formula; case; theory; A_iso(¹³C) [MHz]; dipolar part of the ¹³C hyperfine interaction, (A∥ − A_iso)/2 [MHz]; N↑ − N↓ in the atom's Voronoi cell [electrons]; site-projected net spin of s character (PAW sphere) [electrons]; spin-up minus spin-down p occupation in the atom's PAW sphere [electrons]
4H-SiC; palladium incorporated on the silicon sublattice (Pd_Si), 4H polytype, charge -1, spin 3/2, on the hexagonal site of Si, about C3v symmetry, nucleus: C with 4 Si at 1.88 to 1.89 Å, 4.77 Å from the atom with the most spin, mean of 3 alike; HSE06; 5.35; 0.94; 0.025; 0.003; 0.013